Calculated properties

According to rev-vdW-DF2//r²SCAN+rVV10, the reaction Zr* + 4 F* + 2 NH3(g) → ZrF4(NH3)2(g) at the added Zr atom (originally bonded to 6 F) on β-ZrF4(100) with one additional formula unit of ZrF4 (cell area 1.54 nm²) (remark: not checked against measurements) has an overall reaction energy per atom removed of -0.34 eV. According to r²SCAN+rVV10, a Pt interstitial (Pt_i) in 2H-MoS2 (P63/mmc) has a Bader charge of the Pt atom in charge state 0 of 0.08 e. At the transition-state theory on ωB97M-V//r²SCAN+rVV10 level, butanethiol adsorbed on (0001) face of 4H-SiC with a single hydrogen atom on every outermost silicon (in-plane cell area 0.98 nm², pressure of the gas 10 Pa) (remark: not checked against measurements; on the hexagonally stacked one of this polytype's two terraces) shows a log10 of the equilibrium fractional coverage of the molecular (non-dissociated) precursor state at 250 °C, ignoring its reactions of -8.6. According to r²SCAN+rVV10, an N atom (in H6HfN3; bonded to 2 H and Hf; accepting an H bond from N; one of 3 alike) of the adsorbed product of the step N-Hf(NH2)2(NEtMe)* + NH3 → N-Hf(NH2)3* + HNEtMe (earlier: Hf(NEtMe)4 binds at N-H and loses NEtMe as HNEtMe, then NH3 replaces the grafted group's NEtMe with NH2, releasing HNEtMe (twice)) on β-Si3N4(0001) with 6.0 NH2 and 6.0 NH per nm² (coverage 0.67 per nm²) (remark: the product may have lower forms) has a nitrogen–hydrogen bond length of 1.01 Å, a nitrogen–hafnium bond length of 2.10 Å, a H···acceptor distance of the hydrogen bond accepted from N of 2.02 Å and a vertical position with respect to the top non-H surface atom prior to adsorption of 2.2 Å. According to DFT (r2SCAN), an O atom (bonded to 1 In and 3 Zn; 3.24 Å from the defect) at an O vacancy holding one H (charge +1; as H on metal; the missing O was bonded to 1 In, 1 Ga and 2 Zn; nearest metals Ga at 1.8 Å, Zn at 2.0 Å, In at 2.1 Å, Zn at 2.7 Å and Zn at 3.0 Å) in a-InGaZnO (In:Ga:Zn = 5:1:6) (remark: not checked against measurements; a learned potential made the glass; without the cell's charged background, about 0.2 eV higher per unit of positive charge; with the core hole its sign may differ) has an O 1s binding energy shift in the initial-state approximation, relative to the O mean in the pristine film of 0.15 eV and an O 1s binding energy shift in the initial-state approximation, relative to the same atom without the defect of 0.11 eV. According to LAK on r²SCAN geometries, an O atom (bonded to 2 In and 1 Zn; 2.98 Å from the defect) at an O vacancy (charge 0; the missing O was bonded to 3 In and 1 Zn; nearest metals In at 1.8 Å, Zn at 1.8 Å, In at 2.5 Å, In at 3.1 Å and Zn at 3.6 Å) in amorphous In-Ga-Zn oxide (In:Ga:Zn = 4:2:3) (remark: such values missed their lab check; a learned potential made the glass; the sign means little, as η is near 1) has a NQCC C_Q for ¹⁷O of -3.15 MHz. At the r²SCAN+rVV10 level, antipolar orthorhombic (Pbca) HfO2 with Al on 6.25% of the cation sites, Si on 3.12% of the cation sites and compensating vacancies on 1.56% of the O sites (stress-free, one quasi-random Hf29Al2SiO63 cell) (remark: not checked against measurements) shows an E − E_Pca2_1 of 4.8 meV per formula unit. At the HSE06 on r²SCAN+rVV10 geometries level, P21/c ZrO2 (epitaxially strained to the (001) plane of the polar phase at 0% biaxial strain, in its own lowest-energy orientation) (remark: not checked against measurements) shows a computed band gap of 5.31 eV.